Calculated properties

hexagonal elemental ruthenium (Ru) in P6$_3$/mmc, #194, Ga randomly substituted for Ru, 12.0 defects per 100 lattice sites by r2SCAN on PBEsol geometries => Fermi-level DOS per atom 0.81 states/(eV atom)
Cu_Ti at the Σ5 (210)[001] symmetrical tilt grain boundary in B1 TiN, solute concentration at the boundary of 1 atom/0.80 nm² by r²SCAN (remark: not checked against measurements) => free-surface minus interface segregation energy per solute atom (Rice-Wang, negative = embrittling), with the most stable site on either fracture surface -0.44 eV, Δ(2γ_int), solute at its most stable site on either fracture surface -0.09 J m-2, fracture-surface segregation energy, lowest over the sites of both surfaces, relative to substitutional solute in bulk TiN (negative = attractive) -1.33 eV
amorphous In-Zn oxide (In:Zn = 2:1), O atom (bonded to 3 In and 1 Zn at 1.98 to 2.33 Å), defect-free, quenched sample 5 by LAK on r2SCAN geometries (remark: such values missed their lab check; a learned potential made the glass; the sign means little, as η is near 1) => electric quadrupole coupling constant C_Q of the O-17 nucleus -2.90 MHz
cubic trinickel silicide (Ni$_3$Si) in Pm$\bar{3}$m, #221, Cu3Au-type (L1_2), tensile loading in the [110] direction, zero transverse and shear stresses by r²SCAN (remark: past the first instability in r2SCAN) => min. Ni-Ni distance at max. stress (neighbors defined at zero strain) 2.43 Å, maximum Ni-Ni distance at maximum stress among pairs that are neighbors at zero strain 2.68 Å, d$_{min}$(Ni–Si) at peak stress (neighbor pairs of the unstrained lattice) 2.43 Å, max. Ni-Si interatomic distance at max. stress (zero-strain neighbor list) 2.68 Å